Calculated properties

amorphous SiO2 with 4.1 OH per nm², band of the bend of OH bonded to Hf and Si (mixed with the Si-O stretch of O bonded to Hf and Si; one mode per cell) at the reacting site after the step O-H* + O-Hf(OH)3* → (O)2Hf(OH)2* + H2O (earlier: HfCl4 binds at O-H and loses Cl as HCl, then H2O replaces the grafted group's Cl with OH, releasing HCl (three times)), 1.5 nm² cell | r2SCAN+rVV10 (remark: such values missed their lab check in r2SCAN+rVV10; one small patch, and a learned potential made the glass; the product may have lower forms) | harmonic frequency: 1030 1/cm